Computed values

r2SCAN molecular dynamics predicts that one impact of a neutral 5 eV Cl atom on fluorinated (-111) facet of m-HfO2 carrying 18.3 F per nm² (incident along the normal, on a line that passes 1.14 Å from F 1.0 Å above the top and 1.30 Å from Hf 0.5 Å below the top, slab at 0 K) (remark: the total energy wasn't well conserved; one trajectory, not a mean) has a maximum recoil energy of any O target atom of 0.20 eV, a maximum recoil energy of any Hf target atom of 0.15 eV and a maximum recoil energy of any F target atom of 1.13 eV.